{"formula": "interstitial Mg atom in porous organosilicate glass (SiCOH) with two methyls per three Si atoms", "case": "charge state +1, EF at midgap, averaged over the lowest-energy site of each cell", "xc": "r2SCAN+rVV10 on r2SCAN geometries", "remark": "not checked against measurements; the glass is a bond-switching model", "E_sol vs. bulk Mg [eV]": 0.84, "solution energy relative to an isolated Mg atom [eV]": -0.97}
{"formula": "Zn adatom on a free-standing 1H-WS2 monolayer with a V_S2 column vacancy (top and bottom S of the same column missing)", "case": "as adsorbed", "xc": "r2SCAN+rVV10", "net Bader charge of Zn [e]": 0.03, "Hirshfeld magnetic moment of Zn [μ_B]": 0.00, "total spin moment M_tot [μ_B]": 0, "d_min(Zn–S) [Å]": 3.76, "d_min(Zn–W) [Å]": 4.11}